PBE0-D3(BJ)//ωB97X-D3(BJ) predicts that the gas-phase ligand exchange TaCp(CO)4 + AlH3 → TaH(CO)4 + AlH2Cp (remark: not checked against measurements) has a H(TS) − ΣH(isolated starting reactants) at 298 K for step 1 of 2 on the singlet path of 56.0 kJ/mol.
HSE06 gives Ca on Ga's site in wurtzite GaN (space group P63mc) (charge 0, spin 1/2, about Cs symmetry, nucleus: N with 3 Ga at 1.96 to 1.98 Å and 1 Ca at 2.26 Å, with the most spin) an isotropic hyperfine parameter A_iso of ¹⁴N of 28.0 MHz, a nitrogen-14 anisotropic hyperfine parameter (A∥ − a)/2 of 36.0 MHz, a CQ(¹⁴N) of 3.99 MHz, an EFG asymmetry parameter η of 0.02, a net unpaired spin inside the atomic Voronoi polyhedron of 0.766 electrons and a s contribution to the site's PAW-sphere spin magnetisation of 0.020 electrons.
HISS gives the point defect Ir_Ti in rutile (titanium(IV) oxide) (spin magnetic moments of 2 and 1 μB in charge states +1 and 0, respectively) (remark: depends on the cell's size; such values missed their lab check) a vertical transition energy for radiative electron capture, initial charge state +1 of 1.50 eV and an optical ionization energy (vertical) for electron detrapping from charge 0 of 3.10 eV.
rev-vdW-DF2 gives an ordered monolayer of the phosphonic acid C11H23O3P (R-PO(OH)2 → RPO3H* + ½ H2, R = undec-10-enyl) on adsorbate-free Ni(111) surface (3.21 molecules/nm², 1 per cell) (remark: this kind of calculation missed its lab check; such changes were mostly too negative) a change in work function after coating (Δφ) of -0.80 eV.
r2SCAN gives the rearranged defect that began as N on Zr's site in Zr4Al3 (space group P6/mmm) (begun on the 2e Zr site) (remark: a host atom left its site as it relaxed; it's magnetic in only some functionals) a point-defect relaxation volume from a 189-site supercell calculation of -5.5 Å3, a separation between the defect atom and its nearest Zr neighbour of 2.01 Å, a displacement of the N defect atom from its original site of 1.54 Å and a Q_Bader(N), defect atom of -1.76 e.
RPBE//r²SCAN+rVV10 predicts that the reaction SiH4(g) → SiH3* + H* (dissociative adsorption) at two top atoms that face each other across a trough (bare Si and bare Si) on Si(110) surface with its remaining dangling bonds terminated by H (1.25 nm² supercell) (remark: not checked against measurements) has a pre-reaction adsorption energy, negative when bound of 0.10 eV and a reaction energy relative to the separated reactants of -1.84 eV.
rev-vdW-DF2 gives Ti(CH3CH(CH3)O)4 adsorbed on Si-terminated C54-TiSi2(111) precovered with 4.4 I per nm² (supercell area of 1.82 nm²) (remark: this method missed its lab check on clean surfaces; it binds differently on the clean surface) a ΔE_ads relative to the clean surface (positive = weaker adsorption) of 1.16 eV.
HSE06 predicts that the F_O defect in a-In-Ga-O (In/Ga = 1/2) (average of 3 substituted O sites with 1 In and 2 Ga neighbors) (remark: a learned potential made the glass; not checked against measurements) has a Fermi level, counted upwards from the conduction band minimum, at which the ion takes two electrons and parts into a neutral O vacancy and a distant ion (charge +1) of 0.56 eV.
PBE0-D3(BJ)/SMD//B3LYP-D4 predicts that scission of the Ge–O linkage in Ge(GeH₃)₃–OGeH₃ (cluster representing the native oxide on Ge) by the HF₂⁻ anion in water (with 3 extra explicit water molecules and 1 M etchant, via an associative route) (remark: this method missed its lab check) has a ΔG(separated reactants → reactant complex) at 25 °C of 24.0 kJ/mol, a Gibbs free energy of the intermediate (adduct) relative to the separated reactants at 25 °C of 46.9 kJ/mol, a Gibbs energy of the second transition state relative to the separated reactants (Ge-F forms, Ge-O breaks and H transfer, 25 °C) of 72.3 kJ/mol and a ΔGPC relative to isolated reactants (T = 25 °C) of 26.9 kJ/mol.
r2SCAN gives an O atom (bonded to 1 In and 2 Ga; 2.71 Å from the defect) at an O vacancy holding one H (charge -1; as H on metal; the missing O was bonded to 1 In and 2 Ga; nearest metals Ga at 1.7 Å, Ga at 1.9 Å, In at 1.9 Å, In at 3.2 Å and In at 3.3 Å) in amorphous In-Ga mixed oxide with a molar In-to-Ga ratio of 2:1 (remark: not checked against measurements; a learned potential made the glass; it may ionize in a larger cell; metals trap two of the electrons, and in HSE06 such forms are almost never as stable as charge +1; without the cell's charged background, about 0.2 eV higher per unit of positive charge; with the core hole its sign may differ) an O 1s BE shift (initial state only) vs. mean O BE of the defect-free film of 0.03 eV and an O 1s BE shift (initial state only, same atom, defective minus pristine) of 0.30 eV.
PBEsol on HSE06 geometries gives the (Oᵢ–Y_Al) defect complex in alpha-aluminum(III) oxide (space group R3̄c) (charge +1, spin 1/2, about C1 symmetry, nucleus: Y with 10 O at 2.02 to 3.05 Å, part of the defect, 2.45 Å from the atom with the most spin) a net unpaired spin inside the atomic Voronoi polyhedron of -0.003 electrons.
TASK on r²SCAN+rVV10 geometries predicts that 2H-MoSe2 (P63/mmc) with Os on 4.17% of the Mo sites (6.7×10²⁰ cm⁻³) (bulk layered crystal, periodic array of neutral dopants, at the undoped r2SCAN+rVV10 lattice, site symmetry mm2, no spin-orbit coupling) (remark: not checked against measurements; another form is close in energy, and other methods may prefer it) has a computed mean energy of the in-gap impurity band above the valence band maximum of 0.51 eV, a computed lower edge of the in-gap impurity band relative to the VBM of 0.38 eV, a computed in-gap impurity band maximum above the valence band edge of 0.58 eV, an in-gap impurity band filling of 100 %, an Os-projected weight of the in-gap impurity band of 23 % and a fraction of the in-gap impurity band localized on the nearest neighbors of Os of 10 %.
harmonic transition-state theory on optB88-vdW//rev-vdW-DF2 predicts that the reaction Rh(MeCp)(chd)* → Rh(cyclo[C(CH2)CHCHCHCH])(chd)* + H* on Rh(111) precovered with 5.7 NH per nm² (1.57 nm² cell, chd: 1,3-cyclohexadiene) (remark: the same calculation in rev-vdW-DF2 missed its lab check on clean surfaces' barriers; the barrier may be far too high, as the path may not begin at the reactant's lowest pose; any barrier to entering the layer is left out; may be too fast, as any rise to the separated fragments isn't counted) has a log10(sr) at 300 °C, with sr the reactive sticking coefficient without blocking by the layer of -6.0.
a mean-field microkinetic model on optB88-vdW//rev-vdW-DF2 (worse than guessing on published processes) predicts that thermal ALD of NiSi₂ on Si-terminated NiSi₂(111) using Ni(CO)₄ and then SiH₃N(CH₃)₂ (doses: 10 Pa for 2 s then 100 Pa for 10 s, with 5 s purges) (remark: this model missed its lab check; growth from the precursor alone may be false; the model has no sink for the precursor's carbon, so any that stays limits growth) has a bottom of the ALD process temperature window, scan of 50–400 °C of 175 °C.
HSE06 predicts that Fe on Al's site in Al2SbAs (space group P-4m2) (an ordered alloy) (remark: may be too deep; this method missed its lab check on levels) has an emission FWHM at room temperature for electron capture in charge state 0 of 0.20 eV.
HSE06 gives C_i defect near the interface of nitrided SiO₂ on the (112̄0) face of 4H-SiC (d = 0.9 Å into 4H-SiC (interface 2), q = +2: 1 C + 2 Si bonded, q = -2: 4 Si bonded) (remark: one site in one model; shallow levels aren't counted; the defect moves or rebonds away from this site) a stable charge state at the VBM of 4H-SiC of 1 e and a q(EF = EC), 4H-SiC of -2 e.